Simulation summary

[r2SCAN+rVV10] Ga(TeO3)(OH) in No. 11, (001) surface: specific surface energy = 0.4 J m⁻²
[r2SCAN] (111)-oriented Ir2Si surface in No. 225: specific surface energy = 2.3 J m⁻²
[r2SCAN+rVV10] (10-1)-oriented ordered Ga0.5Al1.5Te3 surface in No. 6: specific surface energy = 0.3 J m⁻²
[r2SCAN] (111)-oriented TiV2Tc2 surface in No. 123: specific surface energy = 3.0 J m⁻²